According to HSE06 hybrid DFT, KLaSn2O6 [Imm2] (fixed KLaTi2O6 cell) has a calculated band gap of 4.91 eV.